Q: What does HSE06 hybrid DFT give for K3AuSeS (No. 161) (remark: doubtful: it includes the strain energy of another functional's geometry)?
A: The mixing energy relative to K3AuSe2 and K3AuS2 in the R-3c structure is 1.892 meV/atom.